## hcp Y, (10$\bar{1}$0)-oriented surface, 15.6 Å film
r²SCAN results
density of states within about 0.2 eV of the Fermi level: 1.782 states/eV per atom

## Ni
GGA-PBE results
lattice constant a: 3.520 Å
experiment: a = 3.52 Å (cubic, 300 K)

## Ge$_{2}$NPO in Cc, No. 9
GGA-PBE results
calculated smallest direct gap: 2.210 eV

## In$_{2}$Ga$_{2}$S$_{3}$Se in Pm, No. 6
GGA-PBEsol results
lattice constant a: 4.437 Å
lattice constant b: 3.824 Å
lattice constant c: 10.29 Å
density: 5.176 g/cm³
mean distance to the nearest neighbour: 2.446 Å
β of the conventional cell: 90.42 °

## TiTaSi4 in Amm2, (010) surface, 7.1 Å film
BLYP results
work function: 4.04 eV

## Sn$_{2}$Pt$_{2}$Se$_{7}$S, two-dimensional structure
GGA-PBEsol results
remark: doubtful: the reference from which the result counts may be unsound
ionization energy: 5.38 eV

## HfSi in P6$_{3}$/mmc, No. 194, (10$\bar{1}$0)-oriented surface, 15.9 Å film
GGA-PBEsol results
surface energy: 1.51 J/m2

## Mg$_{2}$CdZnO$_{4}$ in P4/mmm, No. 123, neutral O monovacancy (next to 2 Cd and 4 Mg), 32-atom cell, from the pure elements
PBE+D3 results
remark: doubtful: it includes the strain energy of another functional's geometry
formation energy: 4.18 eV

## BaSrSbVO$_{6}$ in Pm, No. 6
PET-OMat-S (machine-learned potential) results
remark: doubtful: it relaxed to a cell whose proportions differ from the given one's by over 8%
transverse speed of sound in a polycrystal: 2.437 km/s
elastic Debye temperature: 313.3 K

## Co$_{3}$Ni$_{2}$ in C2/m, No. 12, (001)-oriented surface, 3.9 Å film
r²SCAN results
density of states within about 0.2 eV of the Fermi level: 1.152 states/eV per atom
spin polarisation near the Fermi level: -77.33 %
largest spin moment on one atom: 1.940 μB

## W2Mo2S7Te in Cm, neutral Mo interstitial, 24-atom cell, from the pure elements
rVV10 results
remark: doubtful: the cells may differ in a second way, such as a distortion that only some of them made, so their differences needn't come from the stated change
formation energy: 2.53 eV

## Hf3Zr2N5 in C2/m, O substituting for N (next to 6 Hf), 1 in 15
GGA-PBE results
remark: doubtful
substitution energy: -1.02 eV

## Ir$_{3}$Rh in C2/m, No. 12, (010)-oriented surface, 6.8 Å film
GGA-PBEsol results
mean distance to the nearest neighbour: 2.580 Å
distance between the film's outermost nuclei: 5.184 Å
shortest distance between two atoms: 2.561 Å

## ZrMo$_{2}$ in I4$_{1}$/amd, No. 141, neutral Mo monovacancy, under -0.8% of biaxial strain in the (001) plane, 24-atom cell, Mo-rich
PET-OMat-S (machine-learned potential) results
formation energy: 2.82 eV

## CsCl-type CsI in Pm$\bar{3}$m, No. 221, (110)-oriented surface, 15.9 Å film
DFT-LDA results
ionization energy: 5.12 eV
experiment: CsI (Pm-3m): ionisation energy 6.4 eV (photoemission threshold)

## Mg$_{2}$Cd$_{2}$CaZnO$_{6}$ in Cm, No. 8
r²SCAN results
formation energy: -2.09 eV/atom

## ordered Ta$_{0.5}$Nb$_{0.5}$Al$_{3}$ in Cmmm, No. 65, neutral Al monovacancy (site 1 of 3), 32-atom cell, from the pure elements
r²SCAN results
formation energy: 2.39 eV

## TaNbN in P3m1, No. 156, neutral Ta monovacancy, 27-atom cell
GGA-PBEsol results
density of states within about 0.4 eV of the Fermi level: 0.453 states/eV per atom

## VNiSi in F-43m, Fe substituting for Ni, 12.5% Fe
GGA-PBEsol results
net spin moment of the cell: 5.232 μB
largest spin moment on one atom: 0.789 μB

## HfMoN$_{2}$ in P$\bar{6}$m2, No. 187
MACE-MPA-0 (machine-learned potential) results
remark: doubtful: it relaxed to a cell whose proportions differ from the given one's by over 8%
formation energy: -0.89 eV/atom

## NbGaC$_{2}$ in P$\bar{3}$m1, No. 164, (11$\bar{2}$0)-oriented surface, 5.3 Å film
GGA-PBEsol results
density of states within about 0.2 eV of the Fermi level: 0.261 states/eV per atom

## In$_{3}$AsSb$_{2}$ in P3m1, No. 156, Se at the As position, 1 in 4
LAK results
density of states within about 0.4 eV of the Fermi level: 0.110 states/eV per atom

## orthorhombic OsB$_{2}$ in Pmmn, No. 59, neutral B monovacancy, 24-atom cell
DFT-LDA results
density of states within about 0.4 eV of the Fermi level: 0.189 states/eV per atom

## ordered Sn$_{0.5}$Si$_{0.5}$O$_{2}$ in Cmmm, No. 65, (010)-oriented surface, 6.5 Å film
HSE06@PBE results
calculated smallest direct gap: 3.249 eV